Computed values

β-Ga2O3 (C2/m), Co on Ga's site, octahedral Ga site, neutral, 1e20 defects/cm³, 300 K, relaxation-time approximation by r2SCAN + T-matrix and Boltzmann transport (remark: this method missed its lab check) -> frequency below which phonons carry 50% of the heat 2.3 THz, cutoff phonon mean free path for 50% accumulation of κ<sub>lat</sub> 83 nm
monoclinic HfO<sub>2</sub>, Mo<sub>Hf</sub>, M<sub>tot</sub> = 2 μ_B at q = 0, M<sub>tot</sub> = 3 μ_B at q = -1 by HSE06 (remark: from an extrapolated curve; such barriers missed their lab check, and real ones can be far lower) -> classical electron-capture energy barrier from the crossing of the configuration-coordinate curves, initial charge 0 0.02 eV
cleavage of nitrogen from surface-bound CCN, with C2 and N both staying adsorbed, on Al<sub>3</sub>Ta(110) terminated by aluminum by rev-vdW-DF2 -> transition-state C–N bond length for the bond being broken 1.86 Å, absolute value of the transition-state imaginary frequency, frozen slab 404 1/cm, Q<sub>ads</sub>^TS (Bader, net) -3.57 e, ΔZPE‡ (forward) -0.08 eV
an isolated pair of neutral Be and Pt atoms, lowest electronic state found, head-on collision, by centre-of-mass energy by scalar-relativistic Hartree-Fock (remark: not checked against measurements) -> classical turning point at 300 eV 0.589 Å, classical turning point at 1000 eV 0.394 Å, classical turning point at 3000 eV 0.2522 Å